First-principles data

scalar-relativistic PBE0 gives an isolated neutral Ge–Rh atom pair (lowest potential curve found, separated-atom asymptote set to zero) (remark: not checked against measurements) a pair potential V(r) at r = 0.3 Å of 8992.3 eV, a pair potential V(r) at r = 0.35 Å of 6006.1 eV, a pair potential V(r) at r = 0.4 Å of 4179.8 eV, a pair potential V(r) at r = 0.45 Å of 3023.5 eV, a pair potential V(r) at r = 0.5 Å of 2169.6 eV and a pair potential V(r) at r = 0.6 Å of 1141.9 eV.

r2SCAN+rVV10 predicts that the etch step (*O)2Si(OH)2 + H3PO4(g) → (*O)Si(OH)2(OPO(OH)2) + *OH (H3PO4 breaking the Si-O back bond) on hydroxylated (0001) surface of α-quartz SiO₂ with 9.7 geminal Si-OH groups per nm² (1.44 nm² supercell) has a Si-O distance at the transition state (a bond that the reaction forms) of 1.72 Å, a O-H distance at the transition state (a bond that the reaction forms) of 0.98 Å, a scissile O–H bond length in the transition structure of 1.91 Å and a scissile Si–O bond length in the transition structure of 2.53 Å.

scalar-relativistic MP2 predicts that an isolated neutral Ga–Te atom pair (lowest potential curve found, separated-atom asymptote set to zero) (remark: not checked against measurements) has a pair potential V(r) at r = 0.8 Å of 469.3 eV, a pair potential V(r) at r = 0.9 Å of 284.6 eV, a pair potential V(r) at r = 1 Å of 174.2 eV, a pair potential V(r) at r = 1.1 Å of 108.7 eV, a pair potential V(r) at r = 1.2 Å of 68.99 eV and a pair potential V(r) at r = 1.3 Å of 44.17 eV.

transition-state theory on ωB97M-V//r2SCAN+rVV10 gives the etch step (*Si)2(*SiF)SiF + HF(g) → (*Si)2SiF2 + *SiHF (HF breaking the Si-Si dimer bond) on Si(100)-(2×1) passivated with one F per dimer atom (two per dimer) (surface unit cell of 1.18 nm²) (remark: r2SCAN+rVV10 missed its lab check on barriers) a lg(r/s⁻¹) per free surface site at 25 °C, starting from the gas at a pressure of 1 Torr of -17.7, a lg(r/s⁻¹) per free surface site at 250 °C, starting from the gas at a pressure of 1 Torr of -8.8, a lg(r/s⁻¹) per free surface site at 600 °C, starting from the gas at a pressure of 1 Torr of -3.9, a log10 of the first-order rate constant in s⁻¹ for reaction of the adsorbed reactant at 25 °C of -12.8, a log10 of the first-order rate constant in s⁻¹ for reaction of the adsorbed reactant at 250 °C of -1.9 and a log10 of the first-order rate constant in s⁻¹ for reaction of the adsorbed reactant at 600 °C of 3.9.

transition-state theory on r2SCAN+rVV10 gives the reaction HfCl4 → HfCl3* + Cl* at a full inhibitor layer of methanethiol (bound by MeSH → CH3S* + ½ H2; 6.3 per nm²), less one molecule per cell, on clean (0001) surface of ruthenium (surface cell area 1.57 nm², p = 10 Pa) (remark: not checked against measurements; an unconfirmed saddle; the inhibitors move aside, over an unknown barrier; with estimated vibrations) an activation energy for reaction out of the adsorbed state from the Arrhenius equation at 250 °C of 0.33 eV, a log10 A (s⁻¹), reaction from the adsorbed state, 250 °C of 13.1, a decadic logarithm of the rate coefficient in s⁻¹ for reaction out of the adsorbed state at 250 °C of 9.9, a log10 of the rate constant of the reverse reaction in s⁻¹ at 250 °C of 11.0 and a lg(r_f / s⁻¹) per site, reverse reaction excluded, T = 250 °C of 4.1.

transition-state theory on r2SCAN+rVV10 (no better than guessing on published processes) gives the initial uptake of HfCl4 after the inhibitor benzenethiol (100 Pa; a full layer wherever it stays) on uncovered W(110) vs. NH₂/NH-terminated amorphous Si₃N₄ (4.3 and 4.3 per nm² respectively) (p_precursor = 10 Pa) (remark: this method missed its lab check on sticking probabilities; first steps on ideal surfaces, not a film's selectivity; one patch of a glass that a learned potential made; the limits are for a further step that takes 1 s or no time; the slab has a lower form; this approach missed its lab check on selectivity; uptake on Si3N4 may be too high; uptake on W(110) may be too high) a minimum log10 ratio of the uptake rate on W(110) to that on Si₃N₄ at 150 °C of -3.7, a minimum log10 ratio of the uptake rate on W(110) to that on Si₃N₄ at 250 °C of -6.4, a minimum log10 ratio of the uptake rate on W(110) to that on Si₃N₄ at 350 °C of -8.2, a log10(uptake rate on W(110) / uptake rate on Si₃N₄) at 150 °C, upper limit of 0.0, a log10(uptake rate on W(110) / uptake rate on Si₃N₄) at 250 °C, upper limit of 0.0 and a log10(uptake rate on W(110) / uptake rate on Si₃N₄) at 350 °C, upper limit of 0.0.

ωB97M-V//PBE0-D3(BJ) predicts that the gas-phase reaction Al(C2H5)3 → Al(C2H5) + CH3CH2CH2CH3 (remark: not checked against measurements) has a ΔH_r(T = 298 K) of 117.8 kJ mol⁻¹.

optB88-vdW//rev-vdW-DF2 predicts that the C₂H₂* + O* → CHC* + OH* step on the (110) surface of Mo (remark: not checked against measurements) has a reaction energy with each species adsorbed separately of 1.10 eV.

LC-ωPBE predicts that a Ga dangling bond (backed by three N) near the interface of HfO2 on GaN(0001) (0.7 Å into the GaN from interface 1, the Ga face, (0001), of GaN against HfO2, total charge 0, reaction: Ga• + H2 → Ga-H + H) (remark: one path at one site in one model; the end was held apart, and is no minimum; the released atom ends up bonded, not free; not checked against measurements) has a relative energy of the final state (zero: separated neutral dangling bond and H₂ gas molecule) of 1.04 eV.

RPBE//rev-vdW-DF2 gives a layer of O(ads) on Si-terminated hex-MoSi₂(101̄1) (1.07 nm² surface supercell) (remark: not checked against measurements) an average formation energy per adsorbed species at 0.9 per square nanometre, relative to O₂ in the gas phase of -3.06 eV.

HSE06 predicts that P substituting for Si in beta-Si₃N₄ (charge -2, spin 1/2, about C1 symmetry, nucleus: N with 3 Si at 1.72 to 1.75 Å, 3.04 Å from the atom with the most spin) (remark: this charge is never the stable one) has an isotropic part of the nitrogen-14 hyperfine tensor of 4.28 MHz, a dipolar hyperfine coupling T of ¹⁴N (A∥ = A_iso + 2T) of 1.69 MHz, an e²Qq/h (¹⁴N) of -2.48 MHz, an EFG asymmetry (V_xx − V_yy)/V_zz of 0.16, a net spin within the atom's Voronoi cell of 0.042 electrons and a local s-channel spin population (PAW-sphere projection) of 0.002 electrons.

ωB97X-D3(BJ) gives MoOCl₃ + HI → MoOCl₂I + HCl (gas-phase protonolysis) a Mo–Cl bond distance (reacting bond, first reactant) of 2.24 Å, a Mo-Cl Mayer BO (reacting bond, reactant 1) of 1.09, a Mo partial charge in the first reactant (Hirshfeld scheme) of 0.76 e, a reacting H-I bond distance in reactant 2 of 1.61 Å and a Mayer bond order (MBO) of the reactive H–I bond in the second reactant of 0.99.

r2SCAN+rVV10 gives the reaction O-H* + HfCpCl3 → O-Hf(C5H5)Cl2* + HCl (HfCpCl3 = trichloro(cyclopentadienyl)hafnium) at a full inhibitor layer of (dimethylamino)trimethylsilane (bound by SiMe3(NMe2) + H* → SiC3H9* + C2H7N; 2.5 per nm²) on a-HfO₂ with an OH site density of 6.7 sites/nm² (1.19 nm² surface unit cell) (remark: not checked against measurements; one patch of a glass that a learned potential made) a net reaction energy with reactants and products at infinite separation of 0.13 eV.

PBEsol predicts that a Zr-vacancy complex in Al [Fm3̄m, cubic] (minimum-energy geometry along the jump path) (remark: this method missed its lab check) has a lowest principal value of the force dipole tensor (positive when it dilates the crystal) of 0.2 eV, an intermediate eigenvalue of the elastic dipole tensor (positive for lattice expansion) of 1.1 eV and a largest principal value of the elastic dipole tensor (positive for lattice expansion) of 1.1 eV.

r²SCAN predicts that a Ga atom (bonded to 4 O; 3.86 Å from the defect) at an O vacancy holding one H (charge -1; as H on metal; the missing O was bonded to 1 In, 1 Ga and 2 Zn; nearest metals Ga at 1.2 Å, Ga at 1.7 Å, Ga at 2.8 Å, Zn at 3.0 Å and In at 3.3 Å) in melt-quenched amorphous InGaZnO₄ (quench rate 3 K/ps) (remark: not checked against measurements; a learned potential made the glass; it may ionize in a larger cell; metals trap two of the electrons, and in HSE06 such forms are almost never as stable as charge +1; without the cell's charged background, about 0.2 eV higher per unit of positive charge; with the core hole its sign may differ) has an initial-state Ga 1s core-level shift (CLS) from the mean Ga binding energy in the defect-free film of -0.19 eV and an initial-state chemical shift of the Ga 1s XPS binding energy from the same atom's defect-free value of 0.11 eV.

B3LYP-D4/C-PCM with no outer waters predicts that [CoF₂(H₂O)₄] in water (quartet state, octahedral geometry) has a length of the O–H bond to the most positive H atom of 0.971 Å, an E_ZPE of 261.0 kJ mol⁻¹ and a cobalt coordination number (CN) of 6.

LAK on r2SCAN geometries predicts that a Zn atom (neighbours O at 1.90, 1.92 and 1.96 Å; H at 1.89 Å; nearest metal Ga at 2.95 Å; 1.89 Å from the defect) at an O vacancy holding one H (charge 0; as H on metal; the missing O was bonded to 2 In, 1 Ga and 1 Zn; nearest metals In at 1.9 Å, Zn at 2.0 Å, Ga at 2.6 Å, In at 2.6 Å and Zn at 3.0 Å) in In-Ga-Zn oxide (amorphous, 1:3:6 metal atomic ratio) (remark: a learned potential made the glass; this form is never the stable one in HSE06) has a l = 0 component of the spin population in the atom's PAW augmentation sphere of 0.002 electrons, a n_p↑ − n_p↓ within the atomic PAW sphere of 0.003 electrons and a local d spin magnetization in the PAW sphere of 0.003 electrons.

LAK + Boltzmann transport gives P21/m AuAl(010) with one adsorbed O atom per cell (160 Å² surface cell, cell with β = 92°) (remark: the same calculation in r2SCAN missed its lab check on pure metals; includes a change of the whole surface's reconstruction; a wider cell would probably scatter more) a 1 - p (0 for a specular surface) of 0.429, an excess resistivity × film thickness per surface, thick-film limit, mean over current directions of 8.76 μΩ cm nm, a (ρ_film − ρ_0)·t/2 for a thick film with two identical surfaces, j ∥ [100] of 11.25 μΩ cm nm, an added resistivity times thickness per surface of a thick film (current perpendicular to [100]) of 6.25 μΩ cm nm, a diffuse surface scattering cross section per defect of 31.3 Å² and a resistivity-thickness product increment from surface defects, per unit areal density (1 nm⁻²), referenced to the clean surface of 6.39 μΩ cm nm.

ωB97M-V//ωB97X-D3(BJ) gives gaseous MnI(CO)4⁺ (cation of: tetracarbonyliodomanganese) (remark: a ground state's spin is unsure) a ground-state multiplicity of 6.

rev-vdW-DF2 predicts that Al(acetylacetonate)Cl₂/CoAl(110) (Al/Co-terminated) (acac: acetylacetonate) has a shortest Al–Co bond length between adsorbate and surface of 2.31 Å, a minimum Al(ads)-Al(surf) bond distance of 2.79 Å, a shortest C–Co bond length between adsorbate and surface of 1.99 Å, a shortest O–Al bond length between adsorbate and surface of 1.99 Å, a shortest O–Co bond length between adsorbate and surface of 2.01 Å and a shortest Cl–Co bond length between adsorbate and surface of 2.37 Å.

HSE06 on r2SCAN geometries predicts that an In atom (neighbours O at 2.11, 2.18, 2.19 and 2.27 Å; nearest metal Zn at 3.01 Å; 2.17 Å from the defect) with the most spin in its sphere at an O vacancy (charge +1; the missing O was bonded to 2 In and 1 Zn; nearest metals Zn at 1.8 Å, In at 2.2 Å, In at 2.3 Å, Zn at 3.2 Å and Zn at 3.3 Å) in amorphous In-Zn oxide (In:Zn = 1:3) (remark: a learned potential made the glass; it may ionize in a larger cell; this form is never the stable one in HSE06) has a l = 0 component of the spin population in the atom's PAW augmentation sphere of 0.136 electrons, a n_p↑ − n_p↓ within the atomic PAW sphere of 0.069 electrons and a local d spin magnetization in the PAW sphere of 0.004 electrons.

r2SCAN+rVV10 predicts that rocksalt-structured Al₀.₆₇Sc₀.₃₃N with substitutional In at a cation fraction of 2.08% (zero external stress, random alloy modelled by one Al₃₁Sc₁₆InN₄₈ SQS) has an average Bader charge per Al atom of 2.52 e, an average Bader charge per Sc atom of 1.90 e, an average Bader charge per In atom of 1.68 e and an average Bader charge per N atom of -2.30 e.

HSE06+rVV10 on r2SCAN+rVV10 geometries gives one Ru atom on free-standing monolayer 1H-MoS2 with a 21.8° tilt boundary of pentagons and heptagons, with S-S bonds (remark: not checked against measurements; a trap on the path costs more to leave; assumes that the spin changes freely; leaving the opening costs more) a penetration barrier through the sheet from the landing site of 0.24 eV.

r2SCAN+rVV10 predicts that a vacuum-separated ZrO₂ (111) slab containing 5 cation planes and constructed from the non-centrosymmetric orthorhombic structure (space group Pca2_1) (polar axis along c, 4 H₂O adsorbed on each surface per 46 Å² cell) (remark: not checked against measurements; includes the effect of the field from its faces' net charge) has a surface excess energy per unit area relative to the parent crystal and gaseous H₂O at 0 K, averaged over both sides of -0.183 J/m² and an E_form from bulk monoclinic P21/c and free molecular H₂O at 0 K of -17.6 meV per cation.